DFT results

Within r2SCAN+rVV10, SnH2B2O5 (Cm, #8) is found to have a ΔH_f of -1.89 eV/atom.

PaBi (R-3m, #166) was studied in r2SCAN, where its ΔH_f equals -0.25 eV/atom.

K3GeClF6 (P6_3mc, #186) was studied in r2SCAN, where its ΔH_f equals -2.82 eV/atom.

Within r2SCAN+U, Bi2NiMnO6 (R3, #146) is found to have a ΔH_f of -1.50 eV/atom.

Ti3Ta2Sb (P4/mmm, #123) was studied in PBEsol, where its ΔH_f equals -0.20 eV/atom.

Within r2SCAN, RbSn2(PO4)3 (R-3c, #167) is found to have a ΔH_f of -2.28 eV/atom.

Within r2SCAN, ZnS (P3m1, #156) is found to have a ΔH_f of -0.98 eV/atom. When ZnS (sphalerite, F-43m) is measured, the formation enthalpy is -205.98 kJ/mol (298.15 K).

Within r2SCAN, Y2TlC (P6_3/mmc, #194) is found to have a ΔH_f of -0.51 eV/atom.

Within r2SCAN, K2CuSb (Cmcm) is found to have a ΔH_f of -0.41 eV/atom.

Within r2SCAN, Pb2DyTaO6 (C2/c, #15) is found to have a ΔH_f of -2.60 eV/atom.

Within r2SCAN+rVV10, Ge3Te2Br2 (R-3m) is found to have a ΔH_f of -0.22 eV/atom.

rock salt CdTe (Fm-3m, #225) was studied in r2SCAN+rVV10, where its ΔH_f equals -0.40 eV/atom. Experimentally, CdTe (zincblende, F-43m) has a formation enthalpy of -100 kJ/mol, or -0.518 eV/atom.

SrRhHgH (P-6m2, #187) was studied in r2SCAN, where its ΔH_f equals -0.46 eV/atom.

Within r2SCAN, Ba2HgZnS4 (P2_1, #4) is found to have a ΔH_f of -1.51 eV/atom.

Within r2SCAN, Ca4Ga2As2S3 (P-3m1, #164) is found to have a ΔH_f of -1.68 eV/atom.

Within r2SCAN, Ba2PbBrCl5 (Cm, #8) is found to have a ΔH_f of -2.36 eV/atom.